r2SCAN meta-GGA run on Ba3TeO6 (Fm-3m) finished: ρ_calc = 6.12 g/cm3, energy above the convex hull of competing phases = 56 meV atom⁻¹, cohesion energy = 4.98 eV atom⁻¹